1. Al5 As1 Ga1 P5 (space group P3m1), Al-site Si (Si(Al)) (site 4 of 5), 1 in every 20 substituted: BEEF-vdW (remark: doubtful) net spin magnetization integrated over the cell 0.108 Bohr magnetons, highest spin moment of any atom 0.013 Bohr magnetons
2. AgFeZr2F11 (space group C2/m), Sc substituting for Zr, 1 in 4: DFT-PBEsol substitution energy -0.32 eV
3. Pd4As (space group P-421c), (001) surface, 11.3 Å film: DFT-HSE06 calculated bandgap 0.00 eV
4. wolframite-type magnesium tungstate (space group P2/c), (0 0 1) slab, film thickness 9.9 Å: DFT-PBEsol average nearest-neighbor distance 1.853 Å, film thickness measured between the outermost atomic centers 9.332 Å, shortest interatomic distance d_min 1.767 Å
5. TiRu2NiAl2 (space group P4mm), Ga substituting for Al (next to 5 Al, 4 Ni, 4 Ru and 1 Ti), 1 in 8: r2SCAN+SOC electronic density of states near the Fermi level (within about 0.4 eV) 0.382 states/eV per atom
6. F4 Hg1 Na2 (space group C2/m), (0 0 1) slab, film thickness 15.3 Å: vdW-DF3-opt2 (remark: doubtful: it includes the strain energy of another functional's geometry) specific surface energy 0.33 J/m2
7. Mo13 Ta2 (space group P-1), neutral Ta on the Mo site (Ta(Mo)) (site 1 of 7), Mo-rich limit, 30-atom supercell: DFT-r2SCAN formation energy E_f -0.01 eV
8. Br4 Pd1 Tl2 (space group P4/mmm): DSH calculated electronic gap between occupied and empty levels 2.760 eV
9. Co1 S4 Zr2 (space group Cm): HSE12s magnetic moment per atom 0.16 Bohr magnetons per atom
10. Hf2 Rh1 V3 (space group R-3m): optB88-vdW (remark: doubtful: the average over energy may be far from the value at the Fermi level itself, and can even change the other way) electronic density of states near the Fermi level (within about 0.4 eV) 0.934 states/eV per atom
11. LiYW2O8 (lithium yttrium tungstate) (space group P2/c), O-site S (S(O)) (site 3 of 4), with 3.12% sulfur: DD-r2SCANH calculated widest DOS gap near the Fermi level E_F 4.555 eV, calculated electronic gap between occupied and empty levels 4.555 eV
12. Ni4 O8 Sr1 (space group R-3m), O-site S (S(O)) (site 2 of 2), 1 in every 16 substituted: PBEsol+DMFT largest long-lived d-shell local moment in the paramagnetic state 1.689 Bohr magnetons, instantaneous d-shell moment (maximum over sites) 1.782 Bohr magnetons
13. Co1 Ni5 (space group Amm2), Ni-site Pd (Pd(Ni)) (site 5 of 5), 1 in every 30 substituted: DFT-PBEsol electronic density of states near the Fermi level (within about 0.4 eV) 1.415 states/eV per atom, spin polarisation near the Fermi level -72.29 %, net spin magnetization integrated over the cell 29.72 Bohr magnetons, highest spin moment of any atom 1.810 Bohr magnetons
14. Co5 Ni2 (space group C2/m), (0 0 1) slab, film thickness 10.8 Å: r2SCAN+rVV10 magnetic moment per atom 1.55 Bohr magnetons per atom
15. Fe1 Rh1 S4 (space group P2_1/c), (0 1 0) slab, film thickness 11.0 Å: v2-sregTM electronic density of states near the Fermi level (within about 0.2 eV) 0.198 states/eV per atom, spin polarisation near the Fermi level -14.66 %, highest spin moment of any atom 0.846 Bohr magnetons
16. B6 Sc1 V2 (space group P6/mmm), (10-10) slab, film thickness 13.6 Å: DFT-r2SCAN specific surface energy 4.04 J/m2
17. O5 Sc2 Zn2 (space group R3m), neutral Zn on the Sc site (Zn(Sc)) (5-fold site), 36-atom cell, μ_i = μ_i(pure element): SevenNet-0 (machine-learned potential) formation energy E_f 5.46 eV
18. Al1 Co2 Ni1 (space group I-4m2), neutral Al on the Co site (Al(Co)) (site 1 of 2), 32 atoms per supercell: DFT-PBEsol average outward movement of the atoms coordinating the defect site 0.032 Å, displacement d_max of the most displaced host atom 0.098 Å
19. orthorhombic KCNS, (0 1 0) slab, film thickness 9.9 Å: DFT-PBEsol specific surface energy 0.18 J/m2
20. WMo15 (space group Cmmm), neutral H interstitial, 32-atom cell: DFT-r2SCAN electronic density of states near the Fermi level (within about 0.4 eV) 0.603 states/eV per atom
21. InAlGa2SbAs3 (space group Pmm2): DFT-PBEsol V/N 25.6 Å3/atom
22. Y8TeSeS8 (space group P-1): MACE-MPA-0 (machine-learned potential) G_VRH 32.07 GPa, E_VRH 80.71 GPa, ω_max(Γ) of the simulation cell 286.4 1/cm, ΔH_mix relative to Y4SeS4 (C2/m) and Y4TeS4 (C2/m) 4.192 meV atom⁻¹, polycrystalline Poisson's ratio ν (Hill average) 0.259, longitudinal sound speed in the polycrystalline material 4.795 km/s
23. As1 Ta1 Te1 (space group Immm), (0 0 1) slab, film thickness 19.3 Å: DFT-r2SCAN average nearest-neighbor distance 2.766 Å, film thickness measured between the outermost atomic centers 18.37 Å, shortest interatomic distance d_min 2.640 Å
24. Ru7CoAl8 (space group Cmmm), Cu substituting for Ru (site 1 of 4), 1 in 14: HISS electronic density of states near the Fermi level (within about 0.4 eV) 0.306 states/eV per atom
25. Sc10Ga3As3 (space group P-62m): DFT-PBEsol bulk modulus K 88 GPa
26. Ga1 Ru1 Sr2 (space group R3m): DFT-PBEsol V/N 31.7 Å3/atom
27. As2OS2 (space group P1): r2SCAN+rVV10 electron effective mass 0.31 m_e
28. Ag1 Mg3 Zn8 (space group P3m1), neutral vacancy on the Mg sublattice (V(Mg)) (next to 4 Mg and 12 Zn), 36-atom cell, μ_i = μ_i(pure element): BEEF-vdW formation energy E_f 0.92 eV
29. C1 Nb2 P1 (space group P6_3/mmc), (11-20) slab, film thickness 4.9 Å: DFT-r2SCAN specific surface energy 2.44 J/m2
30. Fe3 Mn1 Ni1 (space group I4mm), (1 1 0) slab, film thickness 3.9 Å: DFT-HSE06 (remark: doubtful) vacuum work function 4.38 eV
31. monoclinic GaTe (space group C2/m), Ni substituting for Ga (site 1 of 3), 1 in 18: r2SCAN+D3(BJ) (remark: doubtful: the moment doesn't fit the electron count, so bands are partly filled on this k-mesh) net spin magnetization integrated over the cell 1.248 Bohr magnetons, highest spin moment of any atom 0.949 Bohr magnetons
32. Ni3In2Bi (space group P-6m2): N12 electronic density of states near the Fermi level (within about 0.4 eV) 0.504 states/eV per atom